Simulation summary

compound & space group & system & theory & remark & magnetic moment per atom [Bohr magnetons per atom] \\
\hline
CrGaIrRu & - & (110) surface slab, film thickness ~10 Å & r2SCAN & not the ground state & 0.59 \\
(10$\bar{1}$0) rhombohedral F$_{6}$PdRu surface & R$\bar{3}$ & film thickness 7.2 Å & PBEsol & doubtful & 0.21 \\